DFT results

Task: estimate the r2SCAN result for CrNi2Ir (space group Imma, orthorhombic).
Answer: net magnetic moment μ 0.3 μ_B/atom

Task: estimate the r2SCAN+rVV10 result for CuMoTe2S6 (space group P2_1/m, monoclinic).
Answer: net magnetic moment μ 0.0 μ_B/atom

Task: estimate the r2SCAN result for Mg3Si4(BF4)6F16 (space group P-3).
Answer: net magnetic moment μ 0.0 μ_B/atom

Task: estimate the r2SCAN result for Hf3TiN5 (space group Cm, monoclinic).
Answer: net magnetic moment μ 0.0 μ_B/atom

Task: estimate the r2SCAN result for La2ZnO2 (space group I4/mmm).
Answer: net magnetic moment μ 0.0 μ_B/atom

Task: estimate the r2SCAN result for Au2HfO5 (space group I4_1/amd, tetragonal).
Answer: net magnetic moment μ 0.0 μ_B/atom

Q: What does HSE06 give for Nd2CoMnO6 (space group P21/c) (remark: 4f moments left out)?
A: The net magnetic moment μ is 0.6 μ_B/atom.

Q: What does r2SCAN give for HfTaW2 (space group R3m, rhombohedral)?
A: The net magnetic moment μ is 0.0 μ_B/atom.

Q: What does r2SCAN give for Li2Al3AsS4 (space group I-4m2)?
A: The net magnetic moment μ is 0.0 μ_B/atom.

Q: What does r2SCAN+rVV10 give for PO2 (space group Pmn2_1, orthorhombic)?
A: The net magnetic moment μ is 0.0 μ_B/atom.

Task: estimate the r2SCAN result for ordered Zr0.5Ti1.5CrMn3 (space group P3m1, trigonal).
Answer: net magnetic moment μ 0.6 μ_B/atom

Task: estimate the r2SCAN result for Ca2Au2O3 (space group Cmme, orthorhombic).
Answer: net magnetic moment μ 0.0 μ_B/atom

Task: estimate the r2SCAN result for Bi2CuO6 (space group P2_1/c, monoclinic).
Answer: net magnetic moment μ 0.1 μ_B/atom

Task: estimate the r2SCAN result for FeCo2 (space group P-3m1, trigonal).
Answer: net magnetic moment μ 2.2 μ_B/atom

Task: estimate the r2SCAN+rVV10 result for LiCaB3As (space group I4/mmm, tetragonal).
Answer: net magnetic moment μ 0.0 μ_B/atom

Task: estimate the r2SCAN+rVV10 result for LiGdHfO4 (space group Pnma, orthorhombic) (remark: the magnetic order is undecided).
Answer: net magnetic moment μ 0.0 μ_B/atom

Task: estimate the r2SCAN+U result for PrEuTiO4 (space group P-1, triclinic) (remark: 4f moments left out).
Answer: net magnetic moment μ 0.0 μ_B/atom

Q: What does r2SCAN give for Sm2Nb2O7 (space group R3m, rhombohedral) (remark: 4f moments left out; the magnetic order is undecided)?
A: The net magnetic moment μ is 0.0 μ_B/atom.

Task: estimate the r2SCAN result for K3AlF6 (space group Fm-3m).
Answer: net magnetic moment μ 0.0 μ_B/atom

Task: estimate the r2SCAN+rVV10 result for Mg2(SO4)S (space group Imma, orthorhombic).
Answer: net magnetic moment μ 0.0 μ_B/atom

Q: What does r2SCAN give for Y2GeO (space group I-42d, tetragonal)?
A: The net magnetic moment μ is 0.0 μ_B/atom.

Task: estimate the r2SCAN result for ScMnC2 (space group Amm2, orthorhombic) (remark: the magnetic order is undecided).
Answer: net magnetic moment μ 0.0 μ_B/atom

Q: What does r2SCAN give for RhOCl (space group F-43m)?
A: The net magnetic moment μ is 0.0 μ_B/atom.

Task: estimate the r2SCAN+rVV10 result for Co2NbTe6 (space group C2/m, monoclinic).
Answer: net magnetic moment μ 0.0 μ_B/atom